formula	symmetry	case	method	result
AlGa5Se6	-	ultrathin sheet, biaxial strain ε∥ = -1.5%	r²SCAN	theoretical energy band gap 2.7 eV
hexagonal RuIr	P-6m2	+1% equibiaxial strain in (10-10)	PET-OMat-S (machine-learned potential)	volume 14 A^3/atom
trigonal Hg8S7Se	P3m1	-	PET-OMAD-S (machine-learned potential)	lowest Γ-point phonon frequency excluding acoustic modes (imaginary reported as negative) 12.48 cm-1
orthorhombic Ge2ZrTiO6	Pmm2	-	r²SCAN	theoretical minimum direct band gap 2.452 eV